DFT results

## HfO4Si (I41/amd, tetragonal), F_O–V_Hf complex, charge 0, spin 1/2, about C1 symmetry, nucleus: Hf with 8 O at 2.11 to 2.27 Å, 4.59 Å from the atom with the most spin
hybrid DFT (HSE06) results
remark: this charge is never the stable one; the isotropic part lacks core polarization
isotropic hyperfine coupling constant of ¹⁷⁷Hf: -1.36 MHz
¹⁷⁷Hf dipolar HFC A_dip (A∥ = A_iso + 2A_dip): -0.05 MHz